Calculated properties

formula & case & functional & remark & TS energy (relative to the isolated molecule and bare glass) [eV] & energy barrier relative to the most stable pre-reaction complex at the bond [eV] \\
\hline
a-SiO$_2$ (normal density, bond-switching model) & reaction Si-O + H2O → Si-OH + H-O of one molecule with one Si-O bond, site-averaged over 3 representative bonds & r2SCAN+rVV10 & barely checked against measurements; the glass is a bond-switching model; probably about 0.2 eV too low, to judge by coupled cluster on molecules; at some sites the attacked bond doesn't fully break; at some sites a higher saddle may lie on the way & 1.53 & 1.99 \\